When CaMnGa3 (space group I-4m2) is calculated with DFT-r2SCAN, the magnitude of the Mn quadrupole coupling constant is 24.2 MHz and the highest nuclear quadrupole resonance frequency of manganese is 7.25 MHz. We ran r²SCAN+rVV10 on monoclinic RbBiSiTe4 (space group P21/m) and found that its magnitude of the Bi quadrupole coupling constant is 151 MHz, its highest nuclear quadrupole resonance frequency of bismuth is 24.4 MHz, its principal component of the electric field gradient at the silicon site is 0.48 ×10²¹ V/m² and its EFG asymmetry parameter η at the Si site is 0.92.